Computed values

SiH3(NMe2) adsorbed on α-cristobalite SiO2(101) with 4.9 Si-H per nm², non-dissociative adsorption, θ = 0.61 nm⁻² | rev-vdW-DF2//r2SCAN+rVV10 (remark: not checked against measurements) | adsorption energy (negative if bound): -0.32 eV
CH3 adsorbed on Ir(211) precovered with 12.8 F per nm², 1.09 nm² cell | r2SCAN+rVV10//rev-vdW-DF2 (remark: the same calculation in rev-vdW-DF2 missed its lab check on clean surfaces; the layer rearranges into a higher form than its reference, and a lower one may exist) | adsorption energy (negative if bound): -2.12 eV | change in adsorption energy from the clean surface (positive if weaker): 0.61 eV
Br adatom on clean m-HfO2(-111), coverage of 0.76 × 10¹⁴ cm⁻² | r2SCAN+rVV10 (remark: not checked against measurements) | adsorption energy (negative if bound): -1.30 eV | adsorption energy (against half a free Br2 molecule): -0.13 eV
N2H4 adsorbed on fluorinated monoclinic ZrO2(-111), with 18.0 F per nm², coverage 0.75 per nm², intact | rev-vdW-DF2//r2SCAN+rVV10 (remark: not checked against measurements; the surface is metastable, as it has a lower form; a bond of the surface opens) | adsorption energy (negative if bound): -1.33 eV